DFT results

Within SCAN, C-site N (N_C) in cubic Si4GeC3 in P-43m (1 in every 12 substituted) (remark: doubtful: it includes the strain energy of another functional's geometry) is found to have a substitutional energy of -1.08 eV. Te-site As (As_Te) (next to 1 Cd and 3 Hg) in trigonal Cd2HgSTe2 in P3m1 (1 in every 8 substituted) was studied in LDA (remark: doubtful: it includes the strain energy of another functional's geometry), where its substitutional energy equals 0.77 eV. Within r2SCAN, Cu-site Li (Li_Cu) in cubic NaCu2 in Fd-3m (1 in every 16 substituted) is found to have a substitutional energy of 0.06 eV. O-site N (N_O) in trigonal SrBi2O6 in P-31m (1 in every 18 substituted) was studied in MACE-MPA-0+D3(BJ) (machine-learned potential), where its substitutional energy equals 4.26 eV. Mg-site Cu (Cu_Mg) in trigonal BaMg2P2 in P-3m1 (1 in every 12 substituted) was studied in PET-OMAD-S (machine-learned potential), where its substitutional energy equals 1.69 eV. Within PBE+D3(BJ), W-site vanadium (site 1 of 4) in trigonal ordered WS0.25Se1.75 in P3m1 (1 in every 12 substituted) is found to have a substitutional energy of -0.29 eV. Within PBEsol, Nb-site W (W_Nb) in rhombohedral Hf2Ti2NbN5 in R3m (1 in every 4 substituted) is found to have a substitutional energy of 2.22 eV. Within r2SCAN, Ru-site Rh (Rh_Ru) (next to 3 Ge, 6 Ru and 4 Si) in monoclinic ordered RuGe0.5Si0.5 in P21 (1 in every 16 substituted) (remark: doubtful: it includes the strain energy of another functional's geometry) is found to have a substitutional energy of -0.13 eV. Within AM05, Si substituting for B (site 1 of 4) in B12AsP in R3m (1 in 48) (remark: doubtful: it includes the strain energy of another functional's geometry) is found to have a substitutional energy of 3.80 eV. Ga-site Ge (Ge_Ga) (next to 4 Bi) in trigonal InGa2SbBi2 in P3m1 (1 in every 8 substituted) was studied in PBEsol, where its substitutional energy equals 0.58 eV. Within PBE, Na substituting for Ca in Ca3NbO4 in Pm-3m (1 in 12) (remark: doubtful: it includes the strain energy of another functional's geometry) is found to have a substitutional energy of 1.18 eV. Pb substituting for Bi in BiTaS4 in P-6m2 (1 in 4) was studied in optB88-vdW (remark: doubtful: it includes the strain energy of another functional's geometry), where its substitutional energy equals 0.19 eV. Within LDA, I on a lattice site (I_Te) in trigonal tellurium (1 in every 27 substituted) (remark: doubtful: it includes the strain energy of another functional's geometry) is found to have a substitutional energy of -0.23 eV. Nb-site Sb (Sb_Nb) (next to 2 C and 4 N) in orthorhombic Nb2WCN2 in Amm2 (1 in every 10 substituted) was studied in r²SCAN+SOC (remark: doubtful: it includes the strain energy of another functional's geometry), where its substitutional energy equals 5.74 eV. Within PBEsol, Mn-site Cu (Cu_Mn) in tetragonal LiMnPO4 (lithium manganese phosphate) in I-4 (1 in every 5 substituted) is found to have a substitutional energy of 2.08 eV. Within PBE, Ge-site Sb (Sb_Ge) (site 1 of 3) in trigonal ordered Si0.5Ge0.5 in P3m1 (1 in every 12 substituted) (remark: doubtful: it includes the strain energy of another functional's geometry) is found to have a substitutional energy of 0.98 eV. Within rev-vdW-DF2, Br-site S (S_Br) in trigonal CrAsBr in P3m1 (1 in every 9 substituted) is found to have a substitutional energy of 0.13 eV. Within SCAN, P-site Si (Si_P) in rhombohedral GaP (gallium phosphide) in R-3m ((0001)-oriented, in-plane biaxial strain of +0.75%, 1 of 14 sites doped) (remark: doubtful: it includes the strain energy of another functional's geometry) is found to have a substitutional energy of 1.37 eV. Pt-site Cu (Cu_Pt) in trigonal CoPtNi in P3m1 (1 in every 9 substituted) was studied in PBE (remark: doubtful), where its substitutional energy equals 0.19 eV. Within rev-vdW-DF2, Bi substituting for Ta (next to 6 Te) in TaSeTe in P-6m2 (1 in 8) is found to have a substitutional energy of 2.13 eV. Within SCAN, As-site Ge (Ge_As) in hexagonal Rb3As (rubidium arsenide) in P63/mmc (1 in every 6 substituted) (remark: doubtful: it includes the strain energy of another functional's geometry) is found to have a substitutional energy of 2.22 eV. Within PET-OMat-S (machine-learned potential), Se-site Br (Br_Se) (site 4 of 4) in monoclinic SnSSe in Cm (1 in every 8 substituted) (remark: doubtful: it includes the strain energy of another functional's geometry) is found to have a substitutional energy of -0.41 eV. Mn substituting for Cr in CrTiN2 in P4/mmm (1 in 8) was studied in PBEsol, where its substitutional energy equals 0.31 eV. Within PBE, Mg-site Cd (Cd_Mg) in orthorhombic Ba2MgInGe2 in Pmm2 (1 in every 4 substituted) (remark: doubtful: it includes the strain energy of another functional's geometry) is found to have a substitutional energy of -0.06 eV. Ti substituting for Al in ScAl2Ga3As6 in P31m (1 in 6) was studied in revPBE (remark: doubtful: it includes the strain energy of another functional's geometry), where its substitutional energy equals 0.86 eV. Si-site Sb (Sb_Si) in monoclinic ordered Pt2Ge0.5Si0.5 in C2/m (1 in every 4 substituted) was studied in r2SCAN (remark: doubtful: it includes the strain energy of another functional's geometry), where its substitutional energy equals 1.78 eV. Se-site I (I_Se) (8-fold site) in orthorhombic Cu3Se2 in Cmm2 (1 in every 12 substituted) was studied in PBEsol, where its substitutional energy equals 0.28 eV. Within r2SCAN, Bi substituting for Pt in Rb2PtCl4 in P4/mmm (1 in 4) is found to have a substitutional energy of -0.55 eV. Se-site P (P_Se) in trigonal HfSn2S5Se in P3m1 (1 in every 4 substituted) was studied in PBE+D3(BJ), where its substitutional energy equals 1.72 eV. Sb-site Si (Si_Sb) in cubic ordered AlSb0.75As0.25 in P-43m (1 in every 12 substituted) was studied in LDA (remark: doubtful: it includes the strain energy of another functional's geometry), where its substitutional energy equals 1.10 eV. Within PBE, S substituting for Bi (site 2 of 2) in Ga4Bi3Sb in I4mm (1 in 12) is found to have a substitutional energy of -0.71 eV. Mo-site Ta (Ta_Mo) in hexagonal ordered W0.5Mo0.5N in P63/mmc (1 in every 8 substituted) was studied in PET-MAD-S 1.6 (machine-learned potential), where its substitutional energy equals -1.27 eV.